Q: What does HISS+SOC give for GaNiV4(010) surface (Cmmm) (12.4 Å thick film)?
A: The calculated energy band gap is 0.0 eV.

Q: What does mBEEF give for a film, in (110) orientation, of ZnPdMg3 (approximately 9 Å thick, indexed in the unit cell of the ordered structure)?
A: The calculated energy band gap is 0.0 eV.

Task: estimate the vdW-DF-cx result for a (001) film of IrSbAs (about 9 Å thick (on the ordered crystal's own axes), with Bi for the outermost As).
Answer: calculated energy band gap 0.0 eV

Task: estimate the DFT-HSE06 result for In4Pd5Zr(110) surface (P4/mmm) (4.7 Å thick film).
Answer: calculated energy band gap 0.0 eV